crystal; system; functional; remark; log10 of the site-normalized net reaction rate in s⁻¹ at 150 °C, with competing channels neglected; log10 of the site-normalized net reaction rate in s⁻¹ at 250 °C, with competing channels neglected; log10 of the site-normalized net reaction rate in s⁻¹ at 350 °C, with competing channels neglected
amorphous HfO2 with 6.7 OH per nm²; "reaction [C7H17NO2Si]H* + Hf(NMe2)4 → [C7H17NO2Si]Hf(NMe2)3* + HNMe2 (Hf(NMe2)4 = tetrakis(dimethylamido)hafnium) at a full inhibitor layer of (3-aminopropyl)triethoxysilane (bound by APTES + H* → SiC7H18NO2* + C2H6O; 1.7 per nm²), less one molecule per cell,, 1.19 nm² cell, gas at 10 Pa"; transition-state theory on HSE06-D3(BJ)//r2SCAN+rVV10; "not checked against measurements; one patch of a glass that a learned potential made; the reference layer relaxed to a lower form; with estimated vibrations"; -7.5; -6.9; -6.7